Q: What does harmonic transition-state theory on rev-vdW-DF2 give for the reaction I2* → 2 I* on Si-terminated PtSi(011) (axes b < a < c) (remark: this method missed its lab check on barriers; no saddle, as the path falls straight to the products; a reactant or product has no intact minimum)?
A: The log10 of the reverse rate constant in s⁻¹ at 300 °C, per site at unit coverages is 5.6.

Task: estimate the DFT-HSE06 result for V_O near the a-Al₂O₃/bixbyite-In₂O₃(001) interface (7.3 Å into the bixbyite In2O3 from interface 1, at a site bonded to 4 In) (remark: one site in one model; not converged with the cell's size; this method missed its lab check).
Answer: defect effective U parameter centered on charge state +1 0.07 eV

Q: What does r2SCAN with semicore states give for an O atom (bonded to 3 Ga at 1.83 to 1.92 Å) in amorphous-phase Ga₂O₃ (defect-free, quenched sample 2) (remark: such values missed their lab check; a learned potential made the glass)?
A: The ¹⁷O quadrupole coupling C_Q (eQV_zz/h) is 5.22 MHz.

Task: estimate the DFT-r2SCAN result for a free-standing 1.1 nm thick (100) film of CoSi [P213] (20 atomic layers, both faces Co/Si-terminated and cut 0.87 Å above the next Co/Si layer, with 5.2 F atoms/nm² adsorbed in an ordered layer on the top face, 300 K, current along the more conductive in-plane <100> axis) (remark: not checked against measurements; magnetic here, unlike the bulk, perhaps spuriously; functionals differ widely on its moments).
Answer: width-normalized ballistic conductance 3.25 G₀/nm, Sharvin conductance per unit cross section GSh/A 0.230 ×10¹⁵ S/m², ballistic conductance per unit area relative to bulk 3.50, (σ/τ)/(σ/τ)_bulk at equal constant τ 3.99, relative contribution of the majority spin channel to the total ballistic conductance 56 % and ballistic conductance normalized to the clean-film value in the same crystallographic direction 0.905

Q: What does HSE06-D3(BJ)//r2SCAN+rVV10 give for (tert-butylimido)tris(dimethylamido)tantalum adsorbed on amorphous SiO2 with 4.1 OH per nm² (1.45 nm² cell) (remark: not checked against measurements; one patch of a glass that a learned potential made; the slab has a lower form)?
A: The E_ads of the molecule (negative = bound) is -1.52 eV.

Q: What does scalar-relativistic r2SCAN give for the indium–antimony neutral-atom pair in isolation (lowest electronic state found, spin-unrestricted)?
A: The net number of unpaired spins at a separation of 0.35 Å is 0.00, the net number of unpaired spins at a separation of 0.4 Å is 0.00, the net number of unpaired spins at a separation of 0.45 Å is 0.00, the net number of unpaired spins at a separation of 0.5 Å is 2, the net number of unpaired spins at a separation of 0.6 Å is 2 and the net number of unpaired spins at a separation of 0.7 Å is 2.

Task: estimate the TASK on r2SCAN geometries result for 3C-SiC (F-43m) with Ga on 0.926% of the C sites (4.5×10²⁰ cm⁻³) (periodic array of neutral dopants, at the undoped r2SCAN lattice, no spin-orbit coupling) (remark: not checked against measurements).
Answer: band velocity relative to the undoped band's (corrected for the array's band folding, valence band, at the level that one hole per dopant would reach) 0.97, unfolded valence-band spectral weight retained at the filling level for one hole per dopant atom 79 %, share of the band on Ga (valence band, at the level that one hole per dopant would reach) 0.4 % and share of the band on the replaced atom before doping (valence band, at the level that one hole per dopant would reach) 0.7 %

Task: estimate the DFT-r2SCAN result for Y-substituted AlN in the zinc blende structure, with an Y cation site fraction of 41.7% (stress-free, one quasi-random Al28Y20N48 cell) (remark: not checked against measurements).
Answer: ΔE relative to wurtzite 100.6 meV per formula unit

Q: What does DFT-PBEsol give for adsorbed Pt cluster of size n = 3 on Cu(111) (unreacted with the surface) (remark: the same calculation in r2SCAN+rVV10 missed its lab check)?
A: The energy of the heaped or upright form less the flat-lying form is 1.83 eV.

Task: estimate the DFT-r2SCAN result for a Zn atom (bonded to 5 O; 3.62 Å from the defect) at an O vacancy holding two H (charge 0; as two H on metals; the missing O was bonded to 2 In and 2 Ga; nearest metals Ga at 1.7 Å, Ga at 2.2 Å, In at 2.4 Å, In at 2.4 Å and Zn at 3.6 Å) in non-crystalline In–Ga–Zn oxide with [In]:[Ga]:[Zn] = 4:2:3 (remark: not checked against measurements; a learned potential made the glass; with the core hole its sign may differ).
Answer: initial-state Zn 1s core-level binding energy shift relative to the Zn average in the defect-free film -0.14 eV and initial-state contribution to the Zn 1s binding energy shift, referenced to the same atom with no defect present 0.07 eV

Task: estimate the B3LYP-D4/C-PCM with no outer waters result for the [Ru(C₂H₃O₂)(H₂O)₅]²⁺ complex in water (octahedral, doublet, ligand bound by 1 carboxyl O; ligand, in any protonation state: acetate).
Answer: Ru–O(carboxyl) bond length 1.982 Å, min. Ru–water bond length 2.037 Å and Ru–H2O bond length (max) 2.105 Å

Task: estimate the r2SCAN + SOC result for Lu₃Ni₇B₂ [P6₃/mmc, #194] (r2SCAN structure).
Answer: ρ₀λ product along a (constant mean free path approximation) 24.2 ×10⁻¹⁶ Ω m², ρ₀λ product along c (constant mean free path approximation) 12.7 ×10⁻¹⁶ Ω m² and ρλ product (constant mean free path, from the direction-averaged conductivity) 18.6 ×10⁻¹⁶ Ω m²

Task: estimate the r2SCAN+rVV10 result for the reaction O(surface) + 1/2 S2(g) → S(surface) + 1/2 O2(g) on previously adsorbate-free noncrystalline InGaZnO₄ surface in which 0.9 oxygen atoms per nm² have been exchanged for sulfur (1.16 nm² cell) (remark: not checked against measurements; one patch of a glass that a learned potential made).
Answer: mean energy change of the reaction on going from zero to this coverage 0.22 eV

Task: estimate the r2SCAN+rVV10//rev-vdW-DF2 result for C₆H₆ adsorbed on the (110) facet of Al₃Ti with Al as the terminating layer (remark: the same calculation in rev-vdW-DF2 missed its lab check).
Answer: surface binding energy of the adsorbate, Eb (negative if bound) -0.52 eV and ΔEf [CH₄(g)/H₂(g) reference] 6.75 eV

Q: What does r2SCAN+rVV10 give for the reaction Si-N + NH3 → Si-NH2 + H-N of one molecule with one Si-N bond in amorphous SiOCN with 11% H (modelled as Si40O40N18C10H14) (at one 1.75 Å bond picked for a low transition state and for a low product, with the attacked Si bonded to 2 O and 2 N, and the leaving N to 3 Si at angles of 125° and 126° to the bond, at the transition state) (remark: the glass is a bond-switching model)?
A: The imaginary frequency (rest of the glass fixed) is 796 cm⁻¹, the d(Si–N) between the attacked and leaving atoms is 2.62 Å, the Si–N distance (attacked atom to the molecule's N) is 1.81 Å, the N(molecule)–H(transferred) distance is 1.20 Å and the distance d(N–H) between the leaving and transferred atoms is 1.52 Å.

Task: estimate the r2SCAN+rVV10 result for SiCl4 adsorbed on Si(100)-(2×1), with one NH2 and one H on each dimer, and every NH2 on the same side of the row (coverage 0.85 per nm², intact).
Answer: net charge of the adsorbed species by Bader partitioning -0.07 e and vacuum level shift upon adsorption 1.04 eV